Simulation summary

## AB-type thermal ALD process for NiAl (A = CpNi(η³-allyl), B = Al(C2H5)3) on NiAl(100) with Al termination, doses: 10 Pa for 2 s then 100 Pa for 10 s, with 5 s purges
a mean-field microkinetic model on optB88-vdW//rev-vdW-DF2 (worse than guessing on published processes) results
remark: this model missed its lab check; growth from the precursor alone may be false; the precursor already loosens a ligand as it lands; the model has no sink for the precursor's carbon, so any that stays limits growth; growth, off the film's composition, with solid C favoured; the co-reactant alone keeps depositing its own metal
net number of Al atoms deposited per unit area per cycle at 200 °C: 0.00 atoms/nm²
net number of Ni atoms deposited per unit area per cycle at 200 °C: 0.19 atoms/nm²

## Ni2Al3 thermal ALD with alternating Ni(PF3)4 and Al(CH3)3 pulses, Ni(PF3)4 first, on Al-terminated Ni2Al3(10-11), doses: 10 Pa for 2 s then 100 Pa for 10 s, with 5 s purges
a mean-field microkinetic model on rev-vdW-DF2 (worse than guessing on published processes) results
remark: this model missed its lab check; saturation is unsure, as dense layers rebuild the surface; no growth of Ni2Al3, with solid C favoured; that may be false, as this functional puts deposition too far uphill
net number of Al atoms deposited per unit area per cycle at 200 °C: 0.00 atoms/nm²
net number of Ni atoms deposited per unit area per cycle at 200 °C: 0.00 atoms/nm²

## thermal ALD of CuAl2 on Al-terminated θ-CuAl2(001) from Cu(hfac)2, then Al(N(CH3)2)3, then H2, doses: 10 Pa for 2 s then 100 Pa for 10 s then 100 Pa for 10 s, with 5 s purges, hfac: hexafluoroacetylacetonate
a mean-field microkinetic model on rev-vdW-DF2 (worse than guessing on published processes) results
remark: this model missed its lab check; the precursor already loosens a ligand as it lands; the model has no sink for the precursor's carbon, so any that stays limits growth; saturation is unsure, as dense layers rebuild the surface; no growth of CuAl2, with solid C favoured; that may be false, as this functional puts deposition too far uphill
net number of Al atoms deposited per unit area per cycle at 300 °C: 0.00 atoms/nm²
net number of Cu atoms deposited per unit area per cycle at 300 °C: 0.00 atoms/nm²